compound	system	functional	electron affinity [eV]
BiSb3Se6	2D sheet	HSE	4.75
BiSbCl6	sheet	GGA-PBEsol	4.33